{"formula": "cubic NO2", "xc": "r²SCAN+D3(BJ)", "lowest ω_opt(Γ) (< 0 if imaginary) [cm^-1]": 61.14}
{"formula": "SiSeS", "sg": "I212121", "xc": "DFT-r2SCAN", "polycrystalline transverse sound velocity [km/s]": 2.499, "θD from the mean sound velocity [K]": 283.6}